magnesium aluminum selenide MgAl2Se4 in R-3m | r2SCAN, of the electrons alone, at long wavelengths | birefringence: 0.057 | refractive index: 2.290
Th3Be2Si3H in P-62m | DFT (r2SCAN) | energy of formation: -0.64 eV/atom